First-principles data

Al(111) grown on CaZnF4(112) by r²SCAN+rVV10 (remark: this method failed a lab check: work of separation) -> ideal work of separation (W_sep) 0.739 J m-2
ZrIr3(100) grown on Ti3AlN(100) by r²SCAN+rVV10 -> ideal work of separation (W_sep) 7.28 J m-2, minimum atom–atom distance between film and substrate 2.56 Å, Φ(ZrIr3) − Φ(Ti3AlN) 1.04 eV
ErAs(100) grown on cubic CdSe(100) by r²SCAN+rVV10 (remark: this method failed a lab check: work of separation) -> ideal work of separation (W_sep) 0.626 J m-2
Ba2SnO4(001) grown on MgSe2(100) by r²SCAN+rVV10 -> ideal work of separation (W_sep) 0.330 J m-2, minimum atom–atom distance between film and substrate 3.04 Å, interfacial dipole -0.818 eV
AlAs(110) grown on NaF(100) by r²SCAN+rVV10 -> ideal work of separation (W_sep) 0.454 J m-2, minimum atom–atom distance between film and substrate 1.79 Å, interfacial dipole 2.17 eV
Nd(0001) grown on RuGa2(010) by r²SCAN+rVV10 (remark: this method failed a lab check: work of separation) -> ideal work of separation (W_sep) 2.98 J m-2
AgInSe2(101) grown on MgPdF6(01-12) by r²SCAN+rVV10 -> ideal work of separation (W_sep) 0.599 J m-2, minimum atom–atom distance between film and substrate 2.04 Å, interfacial dipole -1.96 eV
LiAlGe(110) grown on NdAlO3(11-20) by r²SCAN+rVV10 -> ideal work of separation (W_sep) 1.39 J m-2, minimum atom–atom distance between film and substrate 1.82 Å, interfacial dipole 0.570 eV